Computed values

Within r2SCAN+rVV10//rev-vdW-DF2, the reaction Cu(hfac)(cod)* → Cu(cyclo[CCH2CH2CHCHCH2CH2CH])(hfac)* + H* on Al-terminated θ-CuAl2(001) precovered with 21.9 Cu per nm² (1.83 nm² cell, cod: 1,5-cyclooctadiene, hfac: hexafluoroacetylacetonate) (remark: the same calculation in rev-vdW-DF2 missed its lab check on clean surfaces' barriers; the surface itself rearranges; the layer rearranges into a lower form than its reference; an adsorbed state may be short-lived; it may split as it lands; counts from the reactant's rearranged layer; the layer is metastable) is found to have an intrinsic activation energy of the surface step, from the adsorbed reactant of 0.77 eV.
Within RPBE//rev-vdW-DF2, the reaction RuCl2(CO)3* → RuCl(CO)3* + Cl* on Al-terminated RuAl(100) precovered with 3.7 C2H5 per nm² (1.07 nm² cell) (remark: the layer rearranges into a higher form than its reference, and a lower one may exist) is found to have an intrinsic activation energy of the surface step, from the adsorbed reactant of 0.60 eV and a saddle-point energy with respect to the gaseous reactant of -0.67 eV.
Within optB88-vdW//rev-vdW-DF2, the reaction Ir(acac)2* → Ir(CH3C(O)CHC(CH2)O)(acac)* + H* on Ir(100) (acac: acetylacetonate) (remark: the same calculation in rev-vdW-DF2 missed its lab check; the barrier may be far too high, as the path may not begin at the reactant's lowest pose) is found to have an intrinsic activation energy of the surface step, from the adsorbed reactant of 0.93 eV.
the reaction Al(C2H5)3* → Al(C2H5)2* + C2H5* on Al-terminated γ-TiAl(110) precovered with 17.5 F per nm² (lateral cell area: 1.37 nm²) was studied in r2SCAN+rVV10//rev-vdW-DF2 (remark: the same calculation in rev-vdW-DF2 missed its lab check on clean surfaces' barriers; the surface itself rearranges; the layer has a lower arrangement that the search missed; the barrier may be too high, as the path starts above the reactants' lowest state; the search may have missed a lower arrangement of the layer; may include a further rebuilding of the surface; the slab's lower magnetic state isn't used), where its intrinsic activation energy of the surface step, from the adsorbed reactant equals 0.64 eV.
Within rev-vdW-DF2, SiClI₂(ads) → SiClI(ads) + I(ads) on NiSi(010) (Ni/Si termination, b < a < c) (remark: this method missed its lab check; the barrier may be too low, as DFT didn't follow the whole path) is found to have an intrinsic activation energy of the surface step, from the adsorbed reactant of 0.05 eV.
Within rev-vdW-DF2, the reaction N2O* → N2* + O* on Mo(110) precovered with 2.7 CH2CHCH2 per nm² (1.12 nm² cell) (remark: this method missed its lab check on clean surfaces' barriers; an adsorbed state may be short-lived; it may split as it lands) is found to have an intrinsic activation energy of the surface step, from the adsorbed reactant of 0.00 eV.
Within optB88-vdW//rev-vdW-DF2, the reaction CH3CH(CH3)OH* → CH3CH(CH3)O* + H* on Ru(0001) precovered with 2.9 CH2CHCH2 per nm² (1.02 nm² cell) (remark: the same calculation in rev-vdW-DF2 missed its lab check on clean surfaces' barriers) is found to have an intrinsic activation energy of the surface step, from the adsorbed reactant of 0.51 eV.
the surface reaction CH₃CH_ads → CH₃C_ads + H_ads on Ti₅Si₃(0001), Si/Ti termination was studied in rev-vdW-DF2 (remark: this method missed its lab check; the program warned about an electronic state), where its intrinsic activation energy of the surface step, from the adsorbed reactant equals 0.47 eV.
Within rev-vdW-DF2, Rh(CH₂CHCH₂)(CO)₂* dissociating into Rh(CH₂CHCH₂)(CO)* and CO* on Si-terminated RhSi (MnP type) (011) (indexed with b < a < c) precovered with 12.6 Si per square nanometre (lateral cell area: 1.58 nm²) (remark: this method missed its lab check on clean surfaces' barriers; an adsorbed state may be short-lived; the barrier may be too high, as the path starts above the reactants' lowest state; the search may have missed a lower arrangement of the layer) is found to have an intrinsic activation energy of the surface step, from the adsorbed reactant of 0.92 eV.
the reaction Pt(CH3)3(Cp)* → Pt(cyclo[CCHCHCHCH])(CH3)3* + H* on Si-terminated PtSi(011) (axes b < a < c) precovered with 2.5 H per nm² (1.58 nm² cell) was studied in r2SCAN+rVV10//rev-vdW-DF2 (remark: the same calculation in rev-vdW-DF2 missed its lab check on clean surfaces' barriers), where its intrinsic activation energy of the surface step, from the adsorbed reactant equals 0.59 eV and its change in apparent activation energy relative to the clean surface, both measured from the gas phase equals -0.02 eV.
Within rev-vdW-DF2, the reaction Zr(CH3O)(MeCp)2(CH2)* → Zr(CH3O)(MeCp)2* + CH2* on Si-terminated ZrSi2(021) (axes c < a < b) (remark: this method missed its lab check) is found to have an intrinsic activation energy of the surface step, from the adsorbed reactant of 0.68 eV.
the reaction CH3N(C)CH2CH(CH3)O* → CH3N(C)CH2C(CH3)O* + H* on Ni(111) was studied in RPBE//rev-vdW-DF2, where its intrinsic activation energy of the surface step, from the adsorbed reactant equals 1.19 eV.
Within rev-vdW-DF2, the reaction Al(N(CH3)2)Cl2* → Al(N(CH3)2)Cl* + Cl* on Al-terminated Ni2Al3(10-11) (remark: this method missed its lab check) is found to have an intrinsic activation energy of the surface step, from the adsorbed reactant of 0.35 eV and a saddle-point energy with respect to the gaseous reactant of -2.54 eV.
the reaction AlI3* → AlI2* + I* on Al/Sc-terminated Al3Sc(111) precovered with 2.5 (MeCp) per nm² (2.03 nm² cell) was studied in RPBE//rev-vdW-DF2 (remark: the surface itself rearranges; it may split as it lands; may include a further rebuilding of the surface; the reactant is unbound in this method, so this means little), where its intrinsic activation energy of the surface step, from the adsorbed reactant equals 0.05 eV.
the elementary step CH₃CH₂OH* → CH₂CH₂OH* + H* on CH₂CHCH₂-covered Rh(111) with 3.0 preadsorbed CH₂CHCH₂ per nm² (lateral cell area: 1.01 nm²) was studied in r2SCAN+rVV10//rev-vdW-DF2 (remark: the same calculation in rev-vdW-DF2 missed its lab check on clean surfaces' barriers; the slab's lower magnetic state isn't used), where its intrinsic activation energy of the surface step, from the adsorbed reactant equals 0.76 eV and its Ea of the reverse step, with the products adsorbed apart as the reference equals 0.70 eV.
Within rev-vdW-DF2, the reaction SiH3Cl* → SiH3* + Cl* on Si-terminated C54-TiSi2(111) precovered with 10.3 CH3 per nm² (1.36 nm² cell) (remark: this method missed its lab check on clean surfaces' barriers; the surface itself rearranges; the layer rearranges into a lower form than its reference; the layer has a lower arrangement that the search missed; counts from the reactant's rearranged layer; the top may be too high, as its layer is in a higher form than the reactant's; may include a further rebuilding of the surface; the barrier may be too low, as DFT didn't follow the whole path) is found to have an intrinsic activation energy of the surface step, from the adsorbed reactant of 2.45 eV.
Within RPBE//rev-vdW-DF2, the dissociation of adsorbed H₂O into adsorbed OH and H on AlCl-precovered Al/Rh-terminated RhAl(110) (3.0 AlCl/nm²) (lateral cell area: 1.01 nm²) (remark: the search may have missed a lower arrangement of the layer) is found to have an intrinsic activation energy of the surface step, from the adsorbed reactant of 0.74 eV, an Ea of the reverse step, with the products adsorbed apart as the reference of 0.95 eV and a change in apparent activation energy relative to the clean surface, both measured from the gas phase of 0.07 eV.
the elementary step WOF₄* → WOF₃* + F* on tetragonal WSi₂(112) (Si termination) with N(CH₃)₂ pre-adsorbed at 3.2 per nm² (lateral cell area: 1.24 nm²) was studied in optB88-vdW//rev-vdW-DF2 (remark: the same calculation in rev-vdW-DF2 missed its lab check on clean surfaces' barriers; DFT didn't follow the whole path), where its intrinsic activation energy of the surface step, from the adsorbed reactant equals 0.48 eV.
the reaction HfH(NH2)(Cp)* → HfH(NH2)* + (Cp)* on Hf/N-terminated HfN(100) was studied in optB88-vdW//rev-vdW-DF2 (remark: the same calculation in rev-vdW-DF2 missed its lab check; a much lower path may exist; DFT didn't follow the whole path), where its intrinsic activation energy of the surface step, from the adsorbed reactant equals 1.43 eV.
the reaction CCHC(O)O* → CCHCO* + O* on Pt(111) was studied in optB88-vdW//rev-vdW-DF2 (remark: the same calculation in rev-vdW-DF2 missed its lab check), where its intrinsic activation energy of the surface step, from the adsorbed reactant equals 1.34 eV.
Within rev-vdW-DF2, the reaction Co(iPr-dad)2* → Co(CH3CH(CH3)NCHCNCH(CH3)CH3)(iPr-dad)* + H* on Si-terminated CoSi2(111) precovered with 4.0 I per nm² (1.49 nm² cell, iPr-dad: 1,4-diisopropyl-1,4-diazabutadiene) (remark: this method missed its lab check on clean surfaces' barriers) is found to have an intrinsic activation energy of the surface step, from the adsorbed reactant of 1.06 eV, a saddle-point energy with respect to the gaseous reactant of -0.25 eV and a change in apparent activation energy relative to the clean surface, both measured from the gas phase of 0.46 eV.
Within r2SCAN+rVV10//rev-vdW-DF2, the reaction Ta(NH3)Cp2* → Ta(NH2)Cp2* + H* on N-terminated ε-TaN(10-11) (remark: the same calculation in rev-vdW-DF2 missed its lab check) is found to have an intrinsic activation energy of the surface step, from the adsorbed reactant of 0.81 eV.
Within RPBE//rev-vdW-DF2, the elementary step SiH₄* → SiH₃* + H* on tetragonal MoSi₂(112) (Si termination) with PF₃ pre-adsorbed at 4.0 per nm² (lateral cell area: 1.24 nm²) (remark: the surface itself rearranges; the layer rearranges into a lower form than its reference; an adsorbed state may be short-lived; the layer has a lower arrangement that the search missed; counts from the reactant's rearranged layer; the top may be too high, as its layer is in a higher form than the reactant's; the search may have missed a lower arrangement of the layer) is found to have an intrinsic activation energy of the surface step, from the adsorbed reactant of 1.04 eV.
Within RPBE//rev-vdW-DF2, the reaction Mo(N(CH₃)₂)4(NH₃)* = Mo(N(CH₃)₂)4(NH₂)* + H* on the β-Mo₂N(001) surface terminated by Mo/N (remark: the barrier may be far too high, as the path may not begin at the reactant's lowest pose; only an estimate, as no saddle converged) is found to have an intrinsic activation energy of the surface step, from the adsorbed reactant of 0.61 eV.
Within rev-vdW-DF2, the reaction Ni(iPr-dad)* → Ni(CH3CH(CH2)NCHCHNCH(CH3)CH3)* + H* on Al-terminated NiAl(100) (iPr-dad: 1,4-diisopropyl-1,4-diazabutadiene) (remark: this method missed its lab check) is found to have an intrinsic activation energy of the surface step, from the adsorbed reactant of 1.26 eV.
Within optB88-vdW//rev-vdW-DF2, the reaction AlH2(N(CH3)2)* → AlH2* + N(CH3)2* on Al/Cu-terminated η2-CuAl(001) (axes b < c < a) (remark: the same calculation in rev-vdW-DF2 missed its lab check) is found to have an intrinsic activation energy of the surface step, from the adsorbed reactant of 1.06 eV and a saddle-point energy with respect to the gaseous reactant of -1.57 eV.
the dissociation of adsorbed SiH₃SiHSiH₃ to adsorbed SiH₃SiH and SiH₃ on Si-terminated HfSi(210) (lattice constants b < c < a) was studied in optB88-vdW//rev-vdW-DF2 (remark: the same calculation in rev-vdW-DF2 missed its lab check), where its intrinsic activation energy of the surface step, from the adsorbed reactant equals 0.52 eV.
Within optB88-vdW//rev-vdW-DF2, the reaction CH3C* → CH2C* + H* on Al-terminated D023-ZrAl3(110) (remark: the same calculation in rev-vdW-DF2 missed its lab check) is found to have an intrinsic activation energy of the surface step, from the adsorbed reactant of 0.62 eV.
the reaction SiH2Cl2* → SiHCl2* + H* on Si-terminated IrSi(011) (axes b < a < c) precovered with 4.4 PF3 per nm² (lateral cell area: 1.57 nm²) was studied in rev-vdW-DF2 (remark: this method missed its lab check on clean surfaces' barriers), where its intrinsic activation energy of the surface step, from the adsorbed reactant equals 0.60 eV, its Ea of the reverse step, with the products adsorbed apart as the reference equals 0.84 eV, its saddle-point energy with respect to the gaseous reactant equals 0.29 eV and its change in apparent activation energy relative to the clean surface, both measured from the gas phase equals 0.70 eV.
the reaction SiH2I2* → SiHI2* + H* on Co/Si-terminated CoSi(100) precovered with 1.9 (EtCp) per nm² (1.56 nm² cell) was studied in optB88-vdW//rev-vdW-DF2 (remark: the same calculation in rev-vdW-DF2 missed its lab check on clean surfaces' barriers; it may split as it lands), where its intrinsic activation energy of the surface step, from the adsorbed reactant equals 0.24 eV.
Within r2SCAN+rVV10//rev-vdW-DF2, SiH₃Cl* → SiH₂Cl* + H* on TaSi₂(10-12), Si-terminated, 3.9 N(CH₃)₂ nm⁻² precoverage (lateral cell area: 1.53 nm²) (remark: the same calculation in rev-vdW-DF2 missed its lab check on clean surfaces' barriers; a pose with a barely broken bond is lower; an adsorbed state may be short-lived; the saddle has no imaginary mode on a rigid slab; the layer rearranges into a higher form than its reference, and a lower one may exist) is found to have an intrinsic activation energy of the surface step, from the adsorbed reactant of 0.19 eV.
the reaction Ti(CH3CH(CH3)O)2* → TiO(CH3CH(CH3)O)* + CH3CHCH3* on N/Ti-terminated TiN(100) was studied in r2SCAN+rVV10//rev-vdW-DF2 (remark: the same calculation in rev-vdW-DF2 missed its lab check; the barrier may be too low, as DFT didn't follow the whole path), where its intrinsic activation energy of the surface step, from the adsorbed reactant equals 1.38 eV.